First-principles data

wurtzite-derived MoZn3N4, -1% (001) biaxial strain by HSE06 -> calculated direct gap Eg,dir 3.558 eV